InGa2BSb4 [R3m], at 2 GPa
functional: HISS
calculated bandgap energy: 0.00 eV

monoclinic WNbS2Se2 [Pm, No. 6]
functional: v2-sregTM
calculated bandgap energy: 0.00 eV

tetragonal CuNb2O6 (copper niobium oxide) [P42/mnm, No. 136]
functional: optB86b-vdW+U
calculated bandgap energy: 1.05 eV
experiment: CuNb2O6 (phase not stated): band gap 1.9 eV

rhombohedral Na2RuBr6 (sodium ruthenium bromide) [R-3, No. 148]
functional: PBEsol+DMFT
calculated bandgap energy: 0.29 eV

hexagonal YbPd3B2 (ytterbium palladium boride) [P6/mmm, No. 191]
functional: SG4
remark: 4f levels left out
calculated bandgap energy: 0.00 eV

C8H7IO2Ru [P-1]
functional: LDA
calculated bandgap energy: 2.19 eV

orthorhombic intermetallic RbNa2Bi [Pmmn, No. 59]
functional: HSE06
calculated bandgap energy: 0.33 eV

monoclinic Al2InScCu4S4Se4 [C2, No. 5]
functional: GLLB-SC
calculated bandgap energy: 2.27 eV

tetragonal intermetallic Ti2Ag [I4/mmm, No. 139]
functional: vdW-DF3-opt1
calculated bandgap energy: 0.00 eV

monoclinic C10H4F3NO2S [P21/c, No. 14], pressurized to 2 GPa
functional: HSE06+D3(BJ)
calculated bandgap energy: 3.76 eV

tetragonal intermetallic CoNiAgAl3 [I4/mmm, No. 139], I4/mmm atomic arrangement with 80% mixed pairs
functional: HSE06
calculated bandgap energy: 0.00 eV

rhombohedral TaTi3C2N2 [R-3m, No. 166]
functional: PBEsol
calculated bandgap energy: 0.00 eV